DFT results

At the DFT (PBEsol) level, MnP-type nickel monosilicide ((001)-plane biaxial strain: -0.8%) shows a largest Si–ligand distance in the first coordination shell of 2.645 Å and a strain perpendicular to the (001) plane of 0.818 %.